Crystal, System, Method, Remark, r(O–O) [Å], Highest harmonic LVM wavenumber of the defect in a rigid host [cm^-1], Mean q_Bader of that O [e]
a-In2O3:O_i, "charge 0, as a peroxide ion, with O bonded to In at 2.21 Å, In at 2.42 Å, and O bonded to In at 2.25 Å, In at 2.32 Å, In at 2.56 Å", DFT (r2SCAN), a learned potential made the glass, 1.495, 849, -0.74
O2_i molecule in a-In-Ga-Zn-O at an In:Ga:Zn atomic ratio of 2:1:3, "charge -1, as a superoxide ion, with O bonded to In at 2.34 Å, and O bonded to Zn at 2.18 Å, Zn at 2.47 Å", DFT (r2SCAN), a learned potential made the glass, 1.338, 1116, -0.42
O interstitial in an amorphous In-Zn mixed oxide (In:Zn = 2:1 by moles of metal), "charge 0, as a peroxide ion, with O bonded to In at 2.21 Å, In at 2.37 Å, and O bonded to In at 2.18 Å, In at 2.18 Å", DFT (r2SCAN), a learned potential made the glass, 1.478, 886, -0.71